Computed values

amorphous phase of InGaZnO$_{4}$ (3 K/ps quench), O atom (neighbours Ga at 1.83 Å (which has 4 O), In at 2.20 Å (5 O), In at 2.26 Å (6 O), In at 2.42 Å (6 O); 3.34 Å from the defect) at an O vacancy (charge +1; the missing O was bonded to 2 In and 1 Ga; nearest metals In at 2.0 Å, Ga at 2.0 Å, In at 2.1 Å, Ga at 3.3 Å and Zn at 3.5 Å); DFT (r2SCAN) (remark: not checked against measurements; a learned potential made the glass; it may ionize in a larger cell; this form is never the stable one in HSE06); ¹⁷O isotropic hyperfine coupling constant -49.7 MHz; ¹⁷O hyperfine principal value (smallest in magnitude) -40.9 MHz; oxygen-17 principal hyperfine parameter A of intermediate magnitude -41.2 MHz; ¹⁷O hyperfine principal value (largest in magnitude) -67.1 MHz